Formula & Symmetry & Case & Functional & Remark & Smallest-magnitude principal value of the ¹⁷O hyperfine tensor [MHz] & Intermediate-magnitude principal value of the ¹⁷O hyperfine tensor [MHz] & ¹⁷O principal hyperfine coupling constant (largest in magnitude) [MHz] & Core contribution to the ¹⁷O Fermi contact term [MHz] \\
\hline
alpha-quartz SiO$_{2}$ & P3$_{2}$21 & nitrogen interstitial (N$_{i}$), charge -2, spin 1/2, about C1 symmetry, nucleus: O with 2 Si at 1.58 to 1.74 Å, 2.57 Å from the atom with the most spin & DFT-HSE06 & this charge is never the stable one & -0.53 & 3.43 & 3.53 & 0.70 \\
monoclinic HfO$_{2}$ & - & chromium on the hafnium site (Cr$_{Hf}$), charge -2, spin 2, about C1 symmetry, nucleus: O with 3 Hf at 2.06 to 2.15 Å, 2.71 Å from the atom with the most spin & DFT-HSE06 & - & -4.12 & -4.14 & -6.50 & 0.26 \\